Calculated properties

A Cu–C defect pair (Cuᵢ–C_O) in alpha-alumina (R3̄c) (most stable configuration of each charge state) was studied in DD-r2SCAN (remark: the spin is unsure; the supercell may bias an open shell's anisotropy; not checked against measurements), where its change in formation energy per unit tensile biaxial strain in the (001) plane for charge state +1 with the Fermi level at the valence band maximum equals -135 meV/%, its rate of change of the formation energy with uniaxial-stress tensile strain along [100], q = +1, Fermi energy at the valence band edge, lowest value over orientations equals -53 meV/% and its strain coefficient of the formation energy (tension positive) for uniaxial loading along [100] with free lateral relaxation, most positive over orientations, charge +1, Fermi level at E_V equals -37 meV/%. A Ta–Sr defect pair (Ta_Hf–Sr_Hf) in m-hafnium oxide (most stable configuration of each charge state) was studied in r2SCAN (remark: the supercell may bias an open shell's anisotropy; not checked against measurements), where its change in formation energy per unit tensile biaxial strain in the (001) plane for charge state -2 with the Fermi level at the valence band maximum equals -277 meV/% and its formation energy strain slope, uniaxial tension ∥ [100], q = -2, E_F − E_VBM = 0 equals -156 meV/%. N on O's site next to Zn on In's site in bixbyite In2O3 (Ia-3) (in its lowest form at each charge) was studied in DD-r2SCAN (remark: the supercell may bias an open shell's anisotropy; not checked against measurements), where its minimum dE_f/dε over defect orientations for biaxial tensile strain in the (001) plane, q = +2, E_F at the VBM equals -90 meV/%, its maximum dE_f/dε over defect orientations for biaxial tensile strain in the (001) plane, q = +2, E_F at the VBM equals 19 meV/%, its rate of change of the formation energy with uniaxial-stress tensile strain along [110], q = +2, Fermi energy at the valence band edge, lowest value over orientations equals -36 meV/% and its strain coefficient of the formation energy (tension positive) for uniaxial loading along [110] with free lateral relaxation, most positive over orientations, charge +2, Fermi level at E_V equals 38 meV/%. A Sn–Fe defect pair (Sn_Ga–Fe_Ga) in beta-gallium oxide (C2/m) (most stable configuration of each charge state) was studied in r2SCAN (remark: the supercell may bias an open shell's anisotropy; not checked against measurements), where its biaxial strain coefficient of the formation energy, (001) plane, tensile strain positive, charge state q = 0 equals -190 meV/% and its slope of defect formation energy vs. axial tensile strain, uniaxial stress in the [100] direction, q = 0 equals -30 meV/%. Within r2SCAN, an O–Hf defect pair (Oᵢ–Hf_La) in A-type lanthanum oxide (most stable configuration of each charge state) (remark: the supercell may bias an open shell's anisotropy; not checked against measurements) is found to have a change in formation energy per unit tensile biaxial strain in the (001) plane for charge state +2 with the Fermi level at the valence band maximum of 81 meV/%, a rate of change of the formation energy with uniaxial-stress tensile strain along [100], q = +2, Fermi energy at the valence band edge, lowest value over orientations of -14 meV/% and a strain coefficient of the formation energy (tension positive) for uniaxial loading along [100] with free lateral relaxation, most positive over orientations, charge +2, Fermi level at E_V of 68 meV/%. A N–Mg defect pair (N_O–Mg_Si) in quartz (silica) (P3₂21) (most stable configuration of each charge state) was studied in r2SCAN (remark: the supercell may bias an open shell's anisotropy; not checked against measurements), where its change in formation energy per unit tensile biaxial strain in the (001) plane for charge state +2 with the Fermi level at the valence band maximum equals -47 meV/%, its rate of change of the formation energy with uniaxial-stress tensile strain along [100], q = +2, Fermi energy at the valence band edge, lowest value over orientations equals -43 meV/% and its strain coefficient of the formation energy (tension positive) for uniaxial loading along [100] with free lateral relaxation, most positive over orientations, charge +2, Fermi level at E_V equals 1 meV/%. Within HSE06, an Al–Al defect pair (Al_Sn–Al_Sn) in rutile tin dioxide (most stable configuration of each charge state) (remark: the supercell may bias an open shell's anisotropy; not checked against measurements) is found to have a biaxial strain coefficient of the formation energy, (001) plane, tensile strain positive, charge state q = 0 of 142 meV/%, a rate of change of the formation energy with uniaxial-stress tensile strain along [100], q = 0, lowest value over orientations of 27 meV/% and a highest slope of formation energy vs. tensile strain among defect orientations, uniaxial stress along [100], charge 0 of 32 meV/%. A vacancy–La defect pair (V_F–La_Ca) in alpha-calcium fluoride (most stable configuration of each charge state) was studied in r2SCAN (remark: the supercell may bias an open shell's anisotropy; not checked against measurements), where its change in formation energy per unit tensile biaxial strain in the (001) plane for charge state +1 with the Fermi level at the valence band maximum equals -84 meV/%, its rate of change of the formation energy with uniaxial-stress tensile strain along [110], q = +1, Fermi energy at the valence band edge, lowest value over orientations equals -27 meV/% and its strain coefficient of the formation energy (tension positive) for uniaxial loading along [110] with free lateral relaxation, most positive over orientations, charge +1, Fermi level at E_V equals -17 meV/%. A Nb–La defect pair (Nb_Zr–La_Zr) in monoclinic zirconia (most stable configuration of each charge state) was studied in DD-r2SCAN (remark: the supercell may bias an open shell's anisotropy; not checked against measurements), where its change in formation energy per unit tensile biaxial strain in the (001) plane for charge state -1 with the Fermi level at the valence band maximum equals -243 meV/% and its formation energy strain slope, uniaxial tension ∥ [100], q = -1, E_F − E_VBM = 0 equals -103 meV/%. Within r2SCAN, a Ti–B defect pair (Ti_Si–B_Si) in β-silicon nitride (most stable configuration of each charge state) (remark: the pair may not be bound; the supercell may bias an open shell's anisotropy; not checked against measurements) is found to have a change in formation energy per unit tensile biaxial strain in the (001) plane for charge state -2 with the Fermi level at the valence band maximum of 2 meV/%, a rate of change of the formation energy with uniaxial-stress tensile strain along [100], q = -2, Fermi energy at the valence band edge, lowest value over orientations of -61 meV/% and a strain coefficient of the formation energy (tension positive) for uniaxial loading along [100] with free lateral relaxation, most positive over orientations, charge -2, Fermi level at E_V of 44 meV/%. Within HSE06, a H–Ti defect pair (Hᵢ–Ti_Hf) in hafnon (hafnium silicate) (most stable configuration of each charge state) (remark: the pair may not be bound; the supercell may bias an open shell's anisotropy; not checked against measurements) is found to have a change in formation energy per unit tensile biaxial strain in the (001) plane for charge state -2 with the Fermi level at the valence band maximum of 36 meV/%, a rate of change of the formation energy with uniaxial-stress tensile strain along [100], q = -2, Fermi energy at the valence band edge, lowest value over orientations of -9 meV/% and a strain coefficient of the formation energy (tension positive) for uniaxial loading along [100] with free lateral relaxation, most positive over orientations, charge -2, Fermi level at E_V of 43 meV/%.